{"compound": "3C-carborundum", "method": "PW91", "remark": "doubtful: it includes the strain energy of another functional's geometry", "total-energy difference E − E_R3m [meV/atom]": -642.3}